Task: estimate the r2SCAN+D3(BJ) result for Se$_{2}$S (C2) (remark: doubtful: it relaxed to a cell whose proportions differ from the given one's by over 8%).
Answer: formation energy 0.0 eV/atom

Task: estimate the r2SCAN result for the Ta-W-Ru compound TaW$_{3}$Ru$_{2}$ (Cmm2).
Answer: formation energy 0.1 eV/atom

Task: estimate the LDA result for MgNiO2 (I41/amd) (remark: not the ground state; doubtful: it includes the strain energy of another functional's geometry).
Answer: formation energy -1.9 eV/atom

Q: What does SOGGA give for TiTaMoAl (F-43m)?
A: The formation energy is -0.2 eV/atom.

Task: estimate the PBEsol result for the Sc-Rh-Pd compound ScRhPd$_{2}$ (P4/mmm).
Answer: formation energy -0.7 eV/atom

Task: estimate the RPA@r2SCAN result for Mg$_{2}$GeSiN$_{4}$ (I$\bar{4}$).
Answer: formation energy -1.0 eV/atom

Q: What does mBEEF give for TiSnPtS6 (P3m1) (remark: doubtful: it includes the strain energy of another functional's geometry)?
A: The formation energy is -0.7 eV/atom.

Q: What does SCAN give for Ga2AlAsP4 (Amm2) (remark: doubtful: it includes the strain energy of another functional's geometry)?
A: The formation energy is -0.2 eV/atom.

Task: estimate the rVV10 result for Mo$_{2}$O$_{2}$Br$_{7}$Cl (P1).
Answer: formation energy -1.2 eV/atom

Q: What does LDA give for TaSbO (P21/c) (remark: doubtful: it includes the strain energy of another functional's geometry)?
A: The formation energy is -1.2 eV/atom.

Task: estimate the RPA@r2SCAN result for TiIrRuGe (titanium iridium ruthenium germanide) (I$\bar{4}$m2).
Answer: formation energy -0.6 eV/atom

Q: What does r2SCAN+rVV10 give for Ga3AlN2P2 (R3m)?
A: The formation energy is -0.4 eV/atom.

Q: What does r2SCAN give for MgAgScTe$_{3}$ (magnesium silver scandium telluride) (Cm)?
A: The formation energy is -0.9 eV/atom.

Q: What does r2SCAN give for In$_{3}$Ga$_{2}$Al$_{2}$Sb$_{7}$ (indium gallium aluminum antimonide) (R3m)?
A: The formation energy is -0.2 eV/atom.

Task: estimate the PBEsol result for Cu$_{2}$CdI$_{4}$ (copper cadmium iodide) (P$\bar{4}$2m).
Answer: formation energy -0.5 eV/atom

Q: What does RPA@r2SCAN give for CsN$_{3}$ (cesium azide) (P4/mmm)?
A: The formation energy is 0.0 eV/atom.
In experiments on CsN3 (I4/mcm), the formation enthalpy is -2.4 kcal/mol, or -0.026 eV/atom (298 K).